Calculations on an ordered monolayer of the phosphonic acid C6H6F9O3P (R-PO(OH)2 → RPO3H* + H*, R = 1H,1H,2H,2H-perfluorohexyl, H* on a surface anion) on pristine m-HfO<sub>2</sub>(-111) (3.44 × 10¹⁴ molecules/cm², 3 per cell) with rev-vdW-DF2 (remark: this kind of calculation missed its lab check) yield a monolayer height, measured from the uncoated surface's highest atom to the molecules' highest atom with H omitted of 9.3 angstrom. With r2SCAN, we obtain for a nitrogen–boron defect pair (N<sub>i</sub>–B<sub>Ga</sub>) in wurtzite GaN in P6<sub>3</sub>mc, #186 (defect charge of -1) (remark: such values missed their lab check, which had only other elements) a defect-induced change in the 2p binding energy of one gallium atom 2.3 Å from the center of the defect (initial-state model, relative to the perfect crystal) of -0.77 eV, an initial-state contribution to the Ga 2p XPS binding-energy shift from the pristine crystal, averaged over 2 atoms 2.9 Å from the defect centre of -0.55 eV, an initial-state ΔE<sub>B</sub>(Ga 2p) w.r.t. perfect crystal (avg. of 2 atoms at r = 3.2 Å from defect center, lower-valued of 2 site types at this r) of -0.53 eV, an initial-state Ga 2p core-level binding energy shift relative to the pristine crystal for an atom 3.2 Å from the defect center (higher value of 2 inequivalent site types at that distance) of -0.42 eV and an initial-state contribution to the Ga 2p XPS binding-energy shift from the pristine crystal, averaged over 2 atoms 3.6 Å from the defect centre of -0.36 eV. Calculations on the reaction Li* + PMe3(g) → Li(PMe3)* at a top Li atom (originally bonded to 5 F) on LiF(100) (1.18 nm² cell) with RPBE//r²SCAN+rVV10 (remark: not checked against measurements) yield a ligand uptake energy (negative = exothermic) of 0.14 eV. With r2SCAN, we obtain for a Zn atom (neighbours O at 1.90, 1.93, 1.99 and 2.14 Å; H at 1.70 Å; nearest metal Zn at 3.02 Å; 1.7 Å from the defect) at interstitial H (charge 0; as H on metal; nearest metals Zn at 1.7 Å, In at 2.0 Å, Zn at 2.3 Å, In at 2.8 Å and In at 2.9 Å) in In-Zn-O in the amorphous phase (In:Zn at. ratio 1:2) (remark: a learned potential made the glass; the structure isn't a minimum in HSE06; the isotropic part lacks core polarization; this form is never the stable one in HSE06) a ⁶⁷Zn Fermi contact coupling constant of -50.2 MHz, a smallest-magnitude principal value of the ⁶⁷Zn hyperfine tensor of -34.0 MHz, a principal ⁶⁷Zn hyperfine coupling constant of intermediate magnitude of -50.1 MHz and a largest-magnitude principal component of the zinc-67 hyperfine interaction of -66.5 MHz. Calculations on D019 Mg<sub>3</sub>Sn (relaxed using the r2SCAN functional) with r2SCAN yield a resistivity–mean free path product for transport along a, constant-λ approximation of 12.6 ×10⁻¹⁶ Ω m², a ρ₀λ product along c (constant mean free path approximation) of 9.74 ×10⁻¹⁶ Ω m² and a resistivity × mean free path (constant MFP, based on direction-averaged conductivity) of 11.5 ×10⁻¹⁶ Ω m². With r2SCAN, we obtain for C at the Mo(110)/Si-terminated 3C-SiC(111) coincidence interface (area per solute 0.84 nm², supercell with 6:5 surface cells, rotation angle 19.5°, in-plane strains in SiC of 2.3% and 0.2%) (remark: this method missed its lab check; an idealized interface, with no sites tried inside the SiC; includes a transfer of charge that parted faces wouldn't have) a free-surface minus interface segregation energy per solute atom (Rice-Wang, negative = embrittling), with the solute on the SiC fracture surface of 0.86 eV and a change in ideal work of separation per unit area on solute segregation, solute remaining on the SiC surface of 0.16 J/m^2. Calculations on NH<sub>3</sub> on Cl-precovered Mo(110) (8.9 Cl/nm²) (supercell area of 1.12 nm²) with RPBE//rev-vdW-DF2 (remark: the same calculation in rev-vdW-DF2 missed its lab check on clean surfaces; the layer rearranges into a higher form than its reference, and a lower one may exist) yield an energy of adsorption (negative = exothermic) of 0.34 eV and a shift in adsorption energy vs. the clean surface (positive if weaker) of 1.00 eV. Calculations on the reaction SiMe3Cl → SiC2H6* + CH3* + Cl* (SiMe3Cl = chlorotrimethylsilane) on bare Ru(0001) (1.01 nm² cell) with rev-vdW-DF2//r²SCAN+rVV10 (remark: r2SCAN+rVV10 missed its lab check on barriers) yield a reaction barrier from the adsorbed state of 0.61 eV and a transition-state energy referenced to the reactants at infinite separation of -0.07 eV. Calculations on a surface N atom (bonded to 3 H and Al; donating 2 H bonds to N, donating an H bond to O; 0.1 Å below the adsorbate-free surface's top heavy atom) beside reacted HCOOH (split into CHO2 (with no bond to the surface) and H (on N)) on AlN(0001) surface with 3/4 of the topmost Al atoms terminated by NH<sub>2</sub> and the remaining 1/4 by NH<sub>3</sub> (adsorbed at a surface density of 1.00 × 10¹⁴ per cm²) with r²SCAN on r²SCAN+rVV10 geometries (remark: the slab has an unscreened polarization field; other products may be lower) yield a Bader atomic charge q(N) in the electronic ground state of -1.54 e and a Bader atomic charge q(N) in the core-hole final state, hole charge counted of -1.46 e. Calculations on the reaction MoO(NH)(OH)* → MoO2(NH)* + H* on Mo/N-terminated β-Mo2N(001) with optB88-vdW//rev-vdW-DF2 (remark: this method puts whole depositions too far uphill) yield a reaction energy E<sub>rxn</sub>, non-interacting separate adsorbates of -0.54 eV. With r²SCAN+rVV10, we obtain for the reaction SnCl2(g) → SnCl2* (addition to dangling bonds; the Sn atom bridges the two sites) at two bonded surface atoms (bare Si and bare Si) on otherwise H-passivated Si(110) surface (1.25 nm² supercell) a TS bond distance Sn-Si, shorter of the two bonds formed in the reaction of 2.78 angstrom, a TS bond distance Sn-Si, longer of the two bonds formed in the reaction of 3.35 angstrom and a lower bound on ν‡ (imaginary mode, absolute value) of 43 1/cm. With transition-state theory on optB88-vdW//r²SCAN+rVV10 (no better than guessing on published processes), we obtain for the initial uptake of HfCl4 after the inhibitor acetic acid (100 Pa; a layer with a one-molecule gap in each cell wherever it stays) on amorphous MoO<sub>3</sub> (a proxy for native Mo oxide) versus amorphous SiO<sub>2</sub> at OH coverages of 4.1 and 4.1 nm⁻² respectively (p<sub>precursor</sub> = 10 Pa) (remark: r2SCAN+rVV10 missed its lab check on sticking probabilities; first steps on ideal surfaces, not a film's selectivity; one patch of a glass that a learned potential made; the slab has a lower form; this approach missed its lab check on selectivity; uptake on SiO2 may be too low; uptake on oxidised Mo is rough) a log10 of the uptake rate on oxidised Mo over that on SiO<sub>2</sub> at 150 °C of 0.0.